Simulation summary

Compound  Space group  Theory  Remark  Result
Ir<sub>2</sub>AgRu<sub>4</sub>  Imm2, no. 44  SevenNet-0 (machine-learned potential)  doubtful: it relaxed to a cell whose proportions differ from the given one's by over 8%  volume 15.0 Å³ per atom
Sb4SeTe5  Imm2  LDA  -  theoretical band gap 0.00 eV